DFT results

Within r2SCAN, of the electrons alone, at long wavelengths, hexagonal KCuTe (P6<sub>3</sub>/mmc) is found to have a birefringence of 0.806 and a refractive index of 2.555.
orthorhombic BiCdO<sub>2</sub>Br (Cmcm) was studied in HSE06, of the electrons alone, at long wavelengths, where its birefringence equals 0.126 and its refractive index equals 2.180.